Calculated properties

| formula | space group | functional | unit-cell edge length a [angstrom] | cell length b [angstrom] | c [angstrom] | ρ [g/cm^3] | average nearest-neighbor distance [angstrom] | angle β between the conventional lattice vectors a and c [degrees] |
|---|---|---|---|---|---|---|---|---|
| monoclinic Mo3S2SeTe3 | Cm | r2SCAN+D3(BJ) | 13.55 | 3.376 | 10.85 | 6.804 | 2.517 | 126.8 |